DFT-r2SCAN run on Nb2ZnC [P63/mmc] finished: mean Bader charge (Nb) = 1.27 e, mean Bader charge (Zn) = -0.64 e, mean Bader charge (C) = -1.90 e
DFT-r2SCAN run on PuYLi2S4 [P2/m] finished: magnetisation = 0.35 T
DFT-r2SCAN run on Ga3PtZr3 [C2/m] finished: resistivity times mean free path along worst axis = 31.8 ×10⁻¹⁶ Ω m²
DFT-r2SCAN run on Ni4AuSe8 [F-43m] finished: mean Bader charge (Ni) = 0.51 e, mean Bader charge (Au) = 0.02 e, mean Bader charge (Se) = -0.26 e
DFT-r2SCAN run on AlB2-type magnesium diboride finished: electrons per atom (filled shells, B 2p) = 2.9, band centre from the Fermi level (filled shells, B 2p) = -3.87 eV
DFT-r2SCAN run on Zr2Zn3Sn [Fmmm] finished: mean interband ε2 from 800 to 2500 nm = 25
r2SCAN+U+rVV10 run on vivianite (Fe3(PO4)2·8H2O) finished: net magnetic moment = 0.11 μB/atom
DFT-r2SCAN run on AuRh3Ge4 [Pm] finished: mean Bader basin volume (Rh) = 16.7 Å³, mean Bader basin volume (Au) = 19.8 Å³, mean Bader basin volume (Ge) = 14.3 Å³
r2SCAN+rVV10 run on Pb8O5(PO4)2 [C2/m] finished: hole density of states mass = 6.4 m_e, effective density of valence states at 300 K = 4.1e+20 per cm³, distance to the next valence band = 0.00 eV
r2SCAN+rVV10 run on SrHPO3·H2O [P2_1/c] finished: shear modulus = 11.3 GPa, Young's modulus = 31.3 GPa, Poisson ratio = 0.38, density = 3.05 g/cm³, hydrostatic bulk modulus = 41.3 GPa, universal anisotropy index = 23
DFT-r2SCAN run on Ba2Be2O7B2 [P-6c2] finished: electron mass (in the ab plane) = 0.58 m_e, electron mass (along c) = 0.53 m_e
DFT-r2SCAN run on Sc2Fe3Ru [R-3m] finished: resistivity times mean free path along worst axis = 20.0 ×10⁻¹⁶ Ω m², spin polarisation of current = 36 %
r2SCAN+rVV10 run on Eu2Ba2Sb2O [I4/mmm] finished: electrons per atom (filled shells, Ba 5p) = 5.9, band centre from the Fermi level (filled shells, Ba 5p) = -14.35 eV, electrons per atom (filled shells, Eu 5d) = 1.4, band centre from the Fermi level (filled shells, Eu 5d) = -3.41 eV, electrons per atom (filled shells, Eu 4f) = 6.9, band centre from the Fermi level (filled shells, Eu 4f) = -0.31 eV
r2SCAN+rVV10 run on Bi2Au5Sb2 [C2/m] finished: states at the Fermi level per eV per atom of its element (Au 5d) = 0.097, states at the Fermi level per eV per atom of its element (Bi 6s) = 0.021, states at the Fermi level per eV per atom of its element (Bi 6p) = 0.59, states at the Fermi level per eV per atom of its element (Sb 5s) = 0.064, states at the Fermi level per eV per atom of its element (Sb 5p) = 0.41
r2SCAN+rVV10 run on C16H22La2O14P4 [P-1] finished: elastic constant (C45) = 4.7 GPa, elastic constant (C46) = 2.5 GPa, elastic constant (C56) = -0.9 GPa
r2SCAN+rVV10 run on InAgTl2Br6 [P2_1/c] finished: computed band gap = 1.62 eV